Calculated properties

At the vdW-DF3-opt2 level, F2 Ga1 H2 N1 (Cc, monoclinic) shows a net magnetic moment μ of 0.00 Bohr magnetons per atom.

According to r2SCAN, C3 Mo2 Nb2 (C2/m, monoclinic) has a formation energy per atom of -0.39 eV per atom.

According to r2SCAN, Ni12Zn3Si (Im-3m) has a max. atomic moment of 0.45 Bohr magnetons, a magnetization of 0.32 T, an abs((N_↑ − N_↓)/(N_↑ + N_↓)) at EF of 62 % and a lowest energy among non-FM spin configurations, referenced to FM of 24 meV per magnetic atom.

At the r2SCAN level, Br12 Na1 Os1 Sc6 (R3̄, rhombohedral) shows a modulus of rigidity (G) of 16 GPa and a modulus of elasticity in tension of 38 GPa.